Computed values

CdSiSb2 in I-42d by PET-OMat-S+D3(BJ) (machine-learned potential) → elastic stiffness constant C$_{44}$ 25.22 GPa, polycrystalline Poisson's ratio ν (Hill average) 0.320, polycrystalline P-wave velocity 3.765 km/s, transverse elastic wave velocity in the polycrystal 1.938 km/s, θ$_{D}$ from the mean sound velocity 208.0 K
chalcopyrite magnesium silicon diphosphide in I$\bar{4}$2d, point defect Be$_\text{Mg}$, sublattice concentration 1/10 by HSE06 hybrid DFT → calculated maximum gap around the Fermi energy 2.048 eV, calculated electronic gap between occupied and empty levels 2.048 eV; vs lab value: undoped MgSiP2 (chalcopyrite, I-42d): band gap = 2.03 eV